First-principles data

Formula & Symmetry & Case & Method & Resistivity ρ at 300 K [μΩ-cm] \\
\hline
rhombohedral BaAg2Sn & R-3m, No. 166 & - & PBEsol & 37.4 \\
Lu3InN & Pm-3m & on the lattice of Sc3InN & PBEsol & 16.3 \\